First-principles data

[LAK on r2SCAN geometries] InGaZnO₄ in the amorphous phase, In atom (bonded to 5 O; 3.20 Å from the defect) at an O vacancy (charge 0; the missing O was bonded to 2 Ga and 1 Zn; nearest metals In at 2.1 Å, Zn at 2.1 Å, Ga at 2.2 Å, Ga at 2.9 Å and In at 3.2 Å) (remark: such values missed their lab check, which had only other elements; a learned potential made the glass): C_Q (e²qQ/h) of ¹¹⁵In = 153 MHz
[HSE06 on r2SCAN geometries] In-Zn-O in the amorphous phase (In:Zn at. ratio 1:1), In atom (bonded to 5 O and 1 H; to 6 O without the defect; 2.33 Å from the defect) at an O vacancy holding two H (charge +2; as one H on metal and a hydroxyl; the missing O was bonded to 4 In; nearest metals In at 1.9 Å, In at 2.2 Å, In at 2.3 Å, In at 2.3 Å and Zn at 3.5 Å) (remark: such values missed their lab check, which had only other elements; a learned potential made the glass; the sign means little, as η is near 1): C_Q (e²qQ/h) of ¹¹⁵In = 142 MHz
[r²SCAN] amorphous indium gallium zinc oxide with an atomic ratio of In:Ga:Zn = 4:2:3, In atom (bonded to 5 O at 1.99 to 2.31 Å), defect-free, quenched sample 5 (remark: such values missed their lab check, which had only other elements; a learned potential made the glass): C_Q (e²qQ/h) of ¹¹⁵In = -224 MHz, electric field gradient asymmetry parameter = 0.56
[LAK on r2SCAN geometries] amorphous indium gallium zinc oxide with an atomic ratio of In:Ga:Zn = 3:1:1, In atom (bonded to 5 O at 2.06 to 2.24 Å), defect-free, quenched sample 1 (remark: such values missed their lab check, which had only other elements; a learned potential made the glass): C_Q (e²qQ/h) of ¹¹⁵In = 112 MHz